Simulation summary

N on O's site in amorphous In-Ga-Zn oxide (In:Ga:Zn = 1:1:4); r2SCAN (remark: a learned potential made the glass; not checked against measurements, and a related check on crystals missed; a single hole may be bound too weakly); standard deviation over sites of the effective correlation energy U: 0.55 eV
O interstitial in amorphous InGaZnO4 (cooling rate 270 K/ps); HSE06 (relaxed in HSE06) (remark: a learned potential made the glass; not checked against measurements, and a related check on crystals missed); standard deviation over sites of the effective correlation energy U: 0.46 eV
nitrogen incorporated in place of oxygen in an amorphous In-Ga-O network (In-to-Ga ratio of 2 to 1); DD-PBE0 (remark: a learned potential made the glass; not checked against measurements, and a related check on crystals missed; a single hole may be bound too weakly); standard deviation over sites of the effective correlation energy U: 0.63 eV
nitrogen incorporated in place of oxygen in an amorphous oxide of In, Ga and Zn in the atomic ratio 3:1:1; HSE06 (relaxed in HSE06) (remark: a learned potential made the glass; not checked against measurements, and a related check on crystals missed); standard deviation over sites of the effective correlation energy U: 0.42 eV
nitrogen incorporated in place of oxygen in an amorphous In-Zn-O network (In-to-Zn ratio of 1 to 3); r2SCAN (remark: a learned potential made the glass; not checked against measurements, and a related check on crystals missed; a single hole may be bound too weakly); standard deviation over sites of the effective correlation energy U: 0.30 eV
nitrogen incorporated in place of oxygen in an amorphous In-Ga-O network (In-to-Ga ratio of 1 to 1); r2SCAN (remark: a learned potential made the glass; not checked against measurements, and a related check on crystals missed; a single hole may be bound too weakly); standard deviation over sites of the effective correlation energy U: 0.56 eV
N on O's site in amorphous In-Ga-Zn oxide (In:Ga:Zn = 4:2:3); DD-PBE0 (remark: a learned potential made the glass; not checked against measurements, and a related check on crystals missed; a single hole may be bound too weakly); standard deviation over sites of the effective correlation energy U: 0.52 eV
nitrogen incorporated in place of oxygen in an amorphous oxide of In, Ga and Zn in the atomic ratio 1:3:2; HSE06 (remark: a learned potential made the glass; not checked against measurements, and a related check on crystals missed; a single hole may be bound too weakly); standard deviation over sites of the effective correlation energy U: 0.67 eV
O_i defect in amorphous In-Ga-Zn oxide, cation ratio In:Ga:Zn = 2:1:1; HSE06 (relaxed in HSE06) (remark: a learned potential made the glass; not checked against measurements, and a related check on crystals missed); standard deviation over sites of the effective correlation energy U: 0.33 eV
a-In2O3:O_i; HSE06 (relaxed in HSE06) (remark: a learned potential made the glass; not checked against measurements, and a related check on crystals missed); standard deviation over sites of the effective correlation energy U: 0.34 eV
nitrogen incorporated in place of oxygen in an amorphous oxide of In, Ga and Zn in the atomic ratio 2:2:1; HSE06 (relaxed in HSE06) (remark: a learned potential made the glass; not checked against measurements, and a related check on crystals missed); standard deviation over sites of the effective correlation energy U: 0.60 eV
O interstitial in amorphous In-Zn-O (In:Zn = 1:1); HSE06 (relaxed in HSE06) (remark: a learned potential made the glass; not checked against measurements, and a related check on crystals missed; the sites that gave a value needn't be typical); standard deviation over sites of the effective correlation energy U: 0.33 eV